monoclinic HZO (space group Pc), W_Hf–Va_Zr pair, ferroelectric orthorhombic phase with alternating (001) planes of Hf and Zr, q = -2
functional: r2SCAN
remark: such values missed their lab check
initial-state O 1s binding-energy shift from the perfect crystal (one atom 3.1 Å from the defect's centre): -0.07 eV
initial-state O 1s binding-energy shift from the perfect crystal (one atom 3.2 Å from the defect's centre): -0.99 eV
initial-state O 1s binding-energy shift from the perfect crystal (one atom 3.6 Å from the defect's centre, the lower in value of 2 sorts there): -0.96 eV
initial-state O 1s binding-energy shift from the perfect crystal (one atom 3.6 Å from the defect's centre, the higher in value of 2 sorts there): -0.24 eV
initial-state O 1s binding-energy shift from the perfect crystal (one atom 3.7 Å from the defect's centre): -1.10 eV
initial-state O 1s binding-energy shift from the perfect crystal (one atom 3.8 Å from the defect's centre): 0.38 eV

corundum (alumina), Ga_Al–O_i pair, charge state 0
functional: r2SCAN
remark: such values missed their lab check
initial-state O 1s binding-energy shift from the perfect crystal (one atom 3.6 Å from the defect's centre): -0.11 eV
initial-state O 1s binding-energy shift from the perfect crystal (one atom 4.6 Å from the defect's centre): 0.15 eV

alpha-quartz SiO2 (space group P3221), B on Si's site next to F on O's site, charge 0
functional: r2SCAN
remark: such values missed their lab check
initial-state O 1s binding-energy shift from the perfect crystal (one atom 1.8 Å from the defect's centre): -0.08 eV
initial-state O 1s binding-energy shift from the perfect crystal (one atom 1.9 Å from the defect's centre, the lower in value of 2 sorts there): -0.10 eV
initial-state O 1s binding-energy shift from the perfect crystal (one atom 1.9 Å from the defect's centre, the higher in value of 2 sorts there): -0.04 eV
initial-state Si 2p binding-energy shift from the perfect crystal (one atom 2.6 Å from the defect's centre): 0.30 eV
initial-state Si 2p binding-energy shift from the perfect crystal (one atom 3.0 Å from the defect's centre): 0.04 eV
initial-state O 1s binding-energy shift from the perfect crystal (one atom 3.1 Å from the defect's centre): 0.17 eV

baddeleyite (zirconia), Va_O, q = +2, 3-fold coordinated O site, host O–Zr bond lengths 2.05–2.16 Å
functional: r2SCAN
remark: such values missed their lab check
initial-state O 1s binding-energy shift from the perfect crystal (one atom 4.3 Å from the defect's centre, the higher in value of 2 sorts there): 0.70 eV

m-hafnium oxide, C_O–Si_Hf pair, q = -2, 4-fold coordinated O site, host O–Hf bond lengths 2.14–2.25 Å
functional: r2SCAN
remark: such values missed their lab check
initial-state O 1s binding-energy shift from the perfect crystal (one atom 3.2 Å from the defect's centre): -1.08 eV
initial-state O 1s binding-energy shift from the perfect crystal (one atom 3.5 Å from the defect's centre): -0.44 eV
initial-state O 1s binding-energy shift from the perfect crystal (one atom 3.6 Å from the defect's centre): -0.48 eV
initial-state O 1s binding-energy shift from the perfect crystal (one atom 3.8 Å from the defect's centre): -0.44 eV

monoclinic IGZO (space group P2/m), Va_O–Va_O pair, Ga and Zn arranged in rows, +2 charge state, oxygen site surrounded by 1 Zn at 1.98 Å and 3 In at 2.15–2.17 Å
functional: r2SCAN
remark: such values missed their lab check
initial-state O 1s binding-energy shift from the perfect crystal (one atom 2.7 Å from the defect's centre): 0.64 eV
initial-state O 1s binding-energy shift from the perfect crystal (mean over 2 atoms 2.8 Å from the defect's centre, the lower in value of 2 sorts there): 0.58 eV
initial-state O 1s binding-energy shift from the perfect crystal (one atom 2.8 Å from the defect's centre, the higher in value of 2 sorts there): 0.64 eV
initial-state O 1s binding-energy shift from the perfect crystal (one atom 3.3 Å from the defect's centre): 0.44 eV
initial-state O 1s binding-energy shift from the perfect crystal (one atom 3.4 Å from the defect's centre): 0.43 eV
initial-state O 1s binding-energy shift from the perfect crystal (mean over 2 atoms 3.7 Å from the defect's centre): 0.61 eV

bixbyite indium oxide, W_In–O_i pair, q = +1, 6-fold coordinated In site, host In–O bond lengths 2.13–2.23 Å
functional: r2SCAN
remark: such values missed their lab check
initial-state O 1s binding-energy shift from the perfect crystal (one atom 0.9 Å from the defect's centre): 0.45 eV
initial-state O 1s binding-energy shift from the perfect crystal (one atom 2.0 Å from the defect's centre, the lower in value of 2 sorts there): 0.45 eV
initial-state O 1s binding-energy shift from the perfect crystal (one atom 2.0 Å from the defect's centre, the higher in value of 2 sorts there): 0.56 eV
initial-state O 1s binding-energy shift from the perfect crystal (one atom 2.1 Å from the defect's centre): 1.07 eV
initial-state O 1s binding-energy shift from the perfect crystal (one atom 2.3 Å from the defect's centre): 0.79 eV
initial-state O 1s binding-energy shift from the perfect crystal (one atom 2.9 Å from the defect's centre): 0.74 eV